DFT results

- MoV [Cmmm]: OFR2 electronic DOS in a window of about ±0.2 eV centered on the Fermi energy 0.890 states/eV per atom, mean carrier speed at the Fermi energy 5.059 10⁵ m/s, polarization-averaged intraband plasma energy 7.313 eV, ρ<sub>0λ</sub> averaged over transport directions 5.980 10⁻¹⁶ Ω m²
- Hf2TiVN2 [Pm]: LDA electronic DOS in a window of about ±0.2 eV centered on the Fermi energy 0.483 states/eV per atom
- ordered CuSn<sub>0.5</sub>Ge<sub>0.5</sub>P<sub>2</sub> [I-4]: GGA-PBEsol electronic DOS in a window of about ±0.2 eV centered on the Fermi energy 0.481 states/eV per atom
- Mg<sub>2</sub>YZn<sub>3</sub> [P4/mmm]: optB88-vdW (remark: doubtful) electronic DOS in a window of about ±0.2 eV centered on the Fermi energy 0.494 states/eV per atom
- L21 AlNbRu<sub>2</sub>, uniaxial strain ∥ [111]: +1%: r²SCAN electronic DOS in a window of about ±0.2 eV centered on the Fermi energy 0.045 states/eV per atom, energy difference ΔE with respect to the unstrained lattice 1.468 meV/atom, axial stress under uniaxial loading (tensile positive) 3.195 GPa
- Rh<sub>7</sub>Ti [Fm-3m], biaxial ε<sub>∥</sub> = +2%, (001) plane: r2SCAN+SOC electronic DOS in a window of about ±0.2 eV centered on the Fermi energy 0.891 states/eV per atom, energy difference ΔE with respect to the unstrained lattice 13.78 meV/atom, average in-plane normal stress (+ tensile, − compressive) 7.707 GPa
- AlTi [Cmme]: GGA-PBEsol (remark: doubtful: it relaxed to a cell whose proportions differ from the given one's by over 8%) electronic DOS in a window of about ±0.2 eV centered on the Fermi energy 0.924 states/eV per atom, mean carrier speed at the Fermi energy 2.660 10⁵ m/s, polarization-averaged intraband plasma energy 4.383 eV, basal-plane Drude plasma energy ħω_p 4.431 eV, intraband plasma energy for polarisation parallel to the c axis 4.284 eV, ρ<sub>0λ</sub> averaged over transport directions 10.59 10⁻¹⁶ Ω m²
- AlMoN<sub>2</sub>Ti<sub>2</sub> [Imm2]: vdW-DF-cx electronic DOS in a window of about ±0.2 eV centered on the Fermi energy 0.655 states/eV per atom
- Sb<sub>3</sub>Sc<sub>4</sub>Se [Pm-3m], using the Sc<sub>4</sub>As<sub>3</sub>Se cell parameters: HSE electronic DOS in a window of about ±0.2 eV centered on the Fermi energy 0.221 states/eV per atom
- Cu2Sb-type MnAlGe [P4/nmm], +2% uniaxial strain along [001], other dimensions held: r²SCAN electronic DOS in a window of about ±0.2 eV centered on the Fermi energy 0.338 states/eV per atom, maximum spin magnetic moment on a single atom 2.692 μ_B, energy difference ΔE with respect to the unstrained lattice 4.807 meV/atom; vs observed: unstrained MnAlGe (Cu2Sb type, P4/nmm): ordered moment 1.7 μB (for Mn, M(I) site)
- InRuSc<sub>2</sub> [P4/mmm]: WC electronic DOS in a window of about ±0.2 eV centered on the Fermi energy 0.358 states/eV per atom
- TiSe [P63/mmc], +1% uniaxial strain along [0001], other dimensions held: GGA-PBEsol electronic DOS in a window of about ±0.2 eV centered on the Fermi energy 0.544 states/eV per atom, mean carrier speed at the Fermi energy 2.484 10⁵ m/s, energy difference ΔE with respect to the unstrained lattice 0.937 meV/atom, axial stress under uniaxial loading (tensile positive) 2.642 GPa
- titanium trialuminide [Pmmm]: HSEsol electronic DOS in a window of about ±0.2 eV centered on the Fermi energy 0.342 states/eV per atom
- Cu<sub>3</sub>Ni [Pmm2]: LDA electronic DOS in a window of about ±0.2 eV centered on the Fermi energy 0.523 states/eV per atom, mean carrier speed at the Fermi energy 4.599 10⁵ m/s
- Ti2Nb2VN5 [P3m1]: HISS electronic DOS in a window of about ±0.2 eV centered on the Fermi energy 0.370 states/eV per atom
- CuZn5 [R32]: HSE electronic DOS in a window of about ±0.2 eV centered on the Fermi energy 0.151 states/eV per atom
- Nb2MoRu [Fm-3m]: LDA electronic DOS in a window of about ±0.2 eV centered on the Fermi energy 0.537 states/eV per atom, mean carrier speed at the Fermi energy 3.631 10⁵ m/s
- Al<sub>3</sub>CoGe<sub>2</sub>Sc<sub>3</sub> [P-62m]: GGA-PBEsol electronic DOS in a window of about ±0.2 eV centered on the Fermi energy 0.335 states/eV per atom, Hill shear modulus 84.81 GPa, E<sub>VRH</sub> 202.2 GPa, c<sub>11</sub> 205.3 GPa, c<sub>12</sub> 51.44 GPa, c<sub>13</sub> 67.64 GPa
- ordered Hf<sub>0.5</sub>Zr<sub>0.25</sub>Ti<sub>0.25</sub>N [P-6m2]: LDA (VWN) electronic DOS in a window of about ±0.2 eV centered on the Fermi energy 0.286 states/eV per atom
- beryllium telluride [Fm-3m]: LDA electronic DOS in a window of about ±0.2 eV centered on the Fermi energy 0.303 states/eV per atom, mean carrier speed at the Fermi energy 7.058 10⁵ m/s, E − E<sub>ZB</sub> 464.9 meV/atom
- Ti2Tl [I4/mmm]: MS1 electronic DOS in a window of about ±0.2 eV centered on the Fermi energy 0.752 states/eV per atom, mean carrier speed at the Fermi energy 3.046 10⁵ m/s
- GeTaV [P4/nmm]: HSE electronic DOS in a window of about ±0.2 eV centered on the Fermi energy 0.435 states/eV per atom
- Sc4Au3In [R-3m], -1% biaxial strain in the (10-10) plane: HSE electronic DOS in a window of about ±0.2 eV centered on the Fermi energy 0.491 states/eV per atom, energy difference ΔE with respect to the unstrained lattice 1.975 meV/atom, average in-plane normal stress (+ tensile, − compressive) -1.623 GPa
- Fe<sub>3</sub>Si<sub>2</sub>W [P4/mmm], uniaxial strain ∥ [100]: +1.5%: revTPSS electronic DOS in a window of about ±0.2 eV centered on the Fermi energy 0.455 states/eV per atom
- AuInZr [P6<sub>3</sub>/mmc]: optB88-vdW electronic DOS in a window of about ±0.2 eV centered on the Fermi energy 0.382 states/eV per atom
- IrAgCu2Al4 [Cmm2], lattice parameters set to IrCoCu2Al4 values: WC electronic DOS in a window of about ±0.2 eV centered on the Fermi energy 0.285 states/eV per atom
- Cd<sub>3</sub>Ir<sub>2</sub> [P-3m1], using the Ir<sub>2</sub>In<sub>3</sub> cell parameters: GGA-PBEsol electronic DOS in a window of about ±0.2 eV centered on the Fermi energy 0.679 states/eV per atom
- NiRu [P4/mmm]: LDA (VWN) electronic DOS in a window of about ±0.2 eV centered on the Fermi energy 1.347 states/eV per atom, mean carrier speed at the Fermi energy 3.776 10⁵ m/s
- Nb<sub>2</sub>PdS<sub>4</sub>Se<sub>2</sub> [C2/m]: r²SCAN electronic DOS in a window of about ±0.2 eV centered on the Fermi energy 0.163 states/eV per atom
- Cu4GaAl3 [P4/mmm]: r²SCAN electronic DOS in a window of about ±0.2 eV centered on the Fermi energy 0.251 states/eV per atom
- Al<sub>3</sub>FeMn<sub>2</sub> [P4/mmm]: GGA-PBEsol electronic DOS in a window of about ±0.2 eV centered on the Fermi energy 0.731 states/eV per atom, spin polarisation near the Fermi level -44.57 %, Hill shear modulus 96.97 GPa, E<sub>VRH</sub> 243.4 GPa, c<sub>11</sub> 280.2 GPa, c<sub>12</sub> 95.07 GPa
- Pd<sub>3</sub>RhZn<sub>4</sub> [P4/mmm]: GGA-PBEsol electronic DOS in a window of about ±0.2 eV centered on the Fermi energy 0.233 states/eV per atom